{"compound": "tetragonal Ag2AlBSe4", "space_group": "I-4, #82", "method": "PBEsol", "incompressibility [GPa]": 72}
{"compound": "trigonal ZrMoN", "space_group": "P31m, #157", "method": "PBEsol", "incompressibility [GPa]": 250}
{"compound": "rhombohedral La2ZnAl3", "space_group": "R-3m, #166", "method": "PET-MAD-S 1.6 (machine-learned potential)", "incompressibility [GPa]": 57}
{"compound": "tetragonal TiIn3", "space_group": "I4/mmm, #139", "method": "MACE-MPA-0 (machine-learned potential)", "incompressibility [GPa]": 75}
{"compound": "NiCu2Ag2", "space_group": "Cm", "method": "PET-OMat-S (machine-learned potential)", "incompressibility [GPa]": 125}
{"compound": "SrIrNi", "space_group": "Imma", "method": "SevenNet-0 (machine-learned potential)", "incompressibility [GPa]": 96}
{"compound": "orthorhombic Ti6Nb2MoNi3", "space_group": "Cmmm, #65", "method": "PBEsol", "remark": "doubtful: it relaxed to a cell whose proportions differ from the given one's by over 8%", "incompressibility [GPa]": 161}
{"compound": "Mo2WH3", "space_group": "Cmcm", "method": "PBEsol", "incompressibility [GPa]": 291}
{"compound": "Hf4PdAl", "space_group": "I422", "method": "PET-OMat-S (machine-learned potential)", "incompressibility [GPa]": 114}
{"compound": "cubic Mo6RuAg", "space_group": "Pm-3, #200", "method": "PET-OMat-S (machine-learned potential)", "incompressibility [GPa]": 234}
{"compound": "trigonal KBaBiI6", "space_group": "P312, #149", "method": "PBEsol", "incompressibility [GPa]": 9}
{"compound": "SrPt2Ag3", "space_group": "P6/mmm", "method": "BEEF-vdW", "incompressibility [GPa]": 80}
{"compound": "CuGaZn", "space_group": "P4/nmm", "method": "PET-MAD-S 1.6 (machine-learned potential)", "incompressibility [GPa]": 83}
{"compound": "rock-salt rubidium chloride", "space_group": "Fm-3m, #225", "method": "r2SCAN", "incompressibility [GPa]": 17, "measured": "bulk modulus = 16.2 GPa (rock salt, single crystal, 295 K, adiabatic, ultrasonic pulse)"}
{"compound": "hexagonal TiWInC", "space_group": "P-6m2, #187", "method": "PET-OMAD-S (machine-learned potential)", "incompressibility [GPa]": 158}
{"compound": "LuClI2", "space_group": "P21/m", "method": "HSE06+D3(BJ)", "incompressibility [GPa]": 19}